Computed values

With transition-state theory on r2SCAN+rVV10 (no better than guessing on published processes), we obtain for the initial uptake of tricarbonyl(2,3-dimethylbutadiene)ruthenium after the inhibitor butanal (100 Pa; a full layer wherever it stays) on Ru(0001) (bare) versus SiOCH, represented by methylated amorphous SiO₂ with 2.8 Si–CH₃ and 1.4 OH per nm² (10 Pa precursor partial pressure) (remark: this method missed its lab check on sticking probabilities; first steps on ideal surfaces, not a film's selectivity; one patch of a glass that a learned potential made; the limits are for a further step that takes 1 s or no time; the slab may have a lower form; this approach missed its lab check on selectivity; uptake on Ru(0001) may be too high; uptake on SiOCH may be too low) a lower limit of log10 r_uptake(Ru(0001)) − log10 r_uptake(SiOCH) at 250 °C of -1.8, a lower limit of log10 r_uptake(Ru(0001)) − log10 r_uptake(SiOCH) at 350 °C of -2.2, an upper limit of log10 of the uptake rate on Ru(0001) over that on SiOCH at 250 °C of -0.1 and an upper limit of log10 of the uptake rate on Ru(0001) over that on SiOCH at 350 °C of 0.5.